DFT-LDA predicts that BAs (P63/mmc) (+3% biaxial strain in the (0001) plane) has an E(ε) − E(0) of 42.58 meV/atom and a mean biaxial stress (tension positive) of 12.24 GPa.